Calculated properties

formula	space group	method	formation energy from the elements [eV per atom]	experiment
AgMgGaSe3	Cm	r2SCAN+rVV10	-0.80	-
triclinic ordered CaZr0.25Ti0.75SiO5	P-1, No. 2	r2SCAN	-3.35	-
defect chalcopyrite cadmium gallium selenide	I-4, No. 82	r2SCAN+rVV10	-0.73	-
orthorhombic Ba2O5ScY	Cmc2_1, No. 36	r2SCAN	-3.37	-
Li2CdGeO4	Pmn21	r2SCAN	-1.94	-
monoclinic barium hexafluorozirconate (BaZrF6)	P2_1/c, No. 14	r2SCAN	-4.17	-
CaCu3Fe2Sb2O12	Pn-3	r2SCAN+U	-1.63	-
trigonal Mo2S2Se4W	P3m1, No. 156	r2SCAN+rVV10	-0.79	-
monoclinic ordered GeTe0.75Se0.25	P2/c, No. 13	r2SCAN+rVV10	-0.05	-
alpha-calcium hydride	-	r2SCAN	-0.67	formation enthalpy -181.5 kJ/mol, or -0.627 eV/atom (orthorhombic)
rhombohedral ClLi4N	R-3m, No. 166	r2SCAN	-1.01	-
C6O3N6	P63/m	r2SCAN+rVV10	0.07	-